According to rev-vdW-DF2//r2SCAN+rVV10, the reaction O-H* + MoO2Cl2 → O-MoO2Cl* + HCl at a full inhibitor layer of CF3C2H4SH (bound by CF3C2H4SH + OH* → C3H4SF3* + H2O; 2.7 per nm²) on amorphous Al2O3 with 7.2 OH per nm² (1.11 nm² cell) (remark: not checked against measurements; one patch of a glass that a learned potential made; the separated products may be too high; the slab has a lower form) has an energy of the separated products relative to the separated reactants of -0.22 eV.
At the RPBE//r2SCAN+rVV10 level, the etch step CCl4(g) → CCl3 (on 2 Ti) + Cl (on 1 Ti), where the CCl3 is held only through its Cl, with no bond from its C to the surface (CCl4 breaking its C-Cl bond) on bare TiN(100) (1.16 nm² cell) (remark: not checked against measurements; a far lower form of the product probably exists) shows an E(product) − E(separated reactants) of -1.44 eV.
According to RPBE//r2SCAN+rVV10, the reaction imidazole → C3H3N2* + H* (by C-H scission) on bare molybdenum(110) (1.12 nm² surface unit cell) (remark: not checked against measurements) has a reaction energy from the separated reactants to the adsorbed products, with the surface annealed of -1.72 eV.
According to optB88-vdW//rev-vdW-DF2, HBr* dissociation to Br* and H* on γ-TiAl(110) with Al termination (remark: not checked against measurements) has a ΔE of reaction with adsorbates at infinite separation of -1.74 eV.